First-principles data

formula, space group, system, functional, remark, ionization energy [eV], experiment
SSe₅TiW₂, -, 2D slab, DFT-PBE, -, 5.6, -
AlSb, -, "(1 1 0) surface plane, thickness t = 19.5 Å", DFT-HSE06, -, 5.3, "ionisation energy 5.22 eV (single crystal, (110) face, 2e+17 carriers per cm³, 300 K, p-type, photoemission threshold)"
C₂Li₄N₃P, "Amm2, No. 38", "(1 1 0) surface plane, thickness t = 8.0 Å", DFT-PBEsol, -, 4.9, -
HfIN, "R-3m, No. 166", "2D slab, 1 monolayer", HSE03, -, 5.4, -
MgZn4S5, I-4, "(100) surface, 12.8 Å film", PBE0@PBE, -, 7.2, -
GaN, -, "(10-10) surface plane, thickness t = 8.3 Å", vdW-DF-cx, -, 5.7, GaN (P63mc): ionisation energy 7.5 eV (p-type; sum of electron affinity and band gap)
As₂Se₃, "P2₁/c, No. 14", "2D slab, 3 monolayers", DFT (LDA), -, 5.3, -
Ga4TeSeS2, -, sheet, HSE06@PBE, doubtful, 5.5, -
AlO₄ScZn, "R3m, No. 160", "(11-20) surface plane, thickness t = 8.1 Å", DFT-PBEsol, -, 5.0, -
HfSe₂, -, 2D slab, DFT-HSE06, -, 6.1, -
Ba₂O₆PbSn, -, "(100)-cut slab, with a thickness of about 9 Å", HSEsol, -, 7.0, -
WZ AlAs, -, "(10-10) surface plane, thickness t = 10.3 Å", DFT-HSE06, -, 5.8, AlAs (F-43m): ionisation energy 6 eV
Pt₄S₇Se, "P3m1, No. 156", "2D slab, 1 monolayer", DFT (LDA), doubtful, 6.2, -
Au₂O₃, "Fdd2, No. 43", "(0 1 0) surface plane, thickness t = 12.8 Å", BLYP, -, 6.4, -
PbSnTe₂, "P4/mmm, No. 123", "(1 1 0) surface plane, thickness t = 19.4 Å", HSE06@PBE, -, 4.4, -
AlGa₄P₅, "Imm2, No. 44", "(1 0 0) surface plane, thickness t = 3.9 Å", PBE0@PBE, -, 6.5, -